Task: estimate the DFT-HSE06 result for AsBaFHg (P4/nmm) (at p = 3 GPa).
Answer: computed smallest direct gap 0.268 eV

Task: estimate the HSE06+D3 result for C<sub>6</sub>HF<sub>2</sub>N<sub>3</sub>O<sub>6</sub> (C2).
Answer: computed smallest direct gap 4.457 eV and hole mass (harmonic mean over directions) 3.722 m_e